Computed values

| crystal | case | method | remark | ¹⁷O quadrupolar coupling constant C_Q [MHz] | electric field gradient asymmetry parameter |
|---|---|---|---|---|---|
| low-density amorphous structure of InGaZnO<sub>4</sub> at 5.24 grams per cubic centimetre | O atom (bonded to 2 In and 1 Zn; 3.52 Å from the defect) at an O vacancy holding two H (charge +2; as one H on metal and a hydroxyl; the missing O was bonded to 2 Ga and 1 Zn; nearest metals Ga at 1.9 Å, Ga at 1.9 Å, Zn at 2.6 Å, In at 3.6 Å and Ga at 3.8 Å) | DFT-r2SCAN | such values missed their lab check; a learned potential made the glass | 4.03 | 0.69 |